First-principles data

Y4CNS2 (P-3m1); r²SCAN+rVV10; density of electronic states g(E) within roughly 0.4 eV on either side of the Fermi level: 0.249 states/eV per atom
Hf4Rh3Zn (I4/mmm), (100) surface, 4.6 Å film; r2SCAN; workfunction: 3.99 eV
Pd<sub>3</sub>Rh (#139), (100)-oriented surface, 7.7 Å thick film; HSE12s; calculated VBM–CBM gap: 0.00 eV
cubic FeSrO<sub>3</sub>; HISS; volume per atom: 11.2 Å3/atom
K2Pb2AsSb (P3m1), (11-20) surface, 6.6 Å film; HSE06; avg. NN distance r<sub>NN</sub>: 2.999 Å; height difference between the highest and lowest nuclei in the film: 5.876 Å; separation of the closest pair of atoms: 2.669 Å
CoVGe (#216), substitutional phosphorus impurity at the germanium site, 1 out of 8; BEEF-vdW; substitution energy E<sub>sub</sub>: -0.52 eV
In<sub>2</sub>Ca<sub>2</sub>S<sub>5</sub> (#164), ultrathin sheet, 1-layer-thick film; HSE06+D3; IP: 6.24 eV
HgCdMgS<sub>3</sub> (#44), (010)-oriented surface, 6.2 Å thick film; MS-PBEl; electron affinity χ: 3.81 eV
CuNiNb<sub>6</sub> (#139); r2SCAN; density of electronic states g(E) within roughly 0.4 eV on either side of the Fermi level: 0.946 states/eV per atom
Ga<sub>3</sub>In<sub>3</sub>P<sub>4</sub>As<sub>2</sub> (#25), neutral oxygen in an interstitial position, periodic cell with 24 atoms; GW (G0W0 from r²SCAN); calculated widest gap in the density of states around E<sub>F</sub>: 1.423 eV; calculated electronic gap between occupied and empty levels: 1.423 eV
2H-ZnSe, substitutional tungsten impurity at the zinc site, 1 out of 18; TASK; net spin magnetization integrated over the cell: 4 μ_B; maximum site-projected spin moment: 2.822 μ_B
Cu<sub>4</sub>Ca<sub>2</sub>GeAs<sub>3</sub> (#21), substitutional phosphorus impurity at the arsenic site (4-fold site), 1 out of 9; r²SCAN+SOC (remark: doubtful: it includes the strain energy of another functional's geometry); substitution energy E<sub>sub</sub>: -0.03 eV
GaZr<sub>2</sub>C (#160), (11-20)-oriented surface, 8.2 Å thick film; r2SCAN; avg. NN distance r<sub>NN</sub>: 2.292 Å; height difference between the highest and lowest nuclei in the film: 6.534 Å; separation of the closest pair of atoms: 2.179 Å
Sn<sub>4</sub>CuCo<sub>2</sub> (#166), (10-11)-oriented surface, 7.0 Å thick film; HSE06; calculated VBM–CBM gap: 0.00 eV
In3Al5PAs7 (Pm); DD-r²SCANH; calculated widest gap in the density of states around E<sub>F</sub>: 2.102 eV; calculated electronic gap between occupied and empty levels: 2.102 eV
Ga<sub>3</sub>ZnAg<sub>4</sub>Ca<sub>2</sub> (#115); PBEsol; density of electronic states g(E) within roughly 0.4 eV on either side of the Fermi level: 0.460 states/eV per atom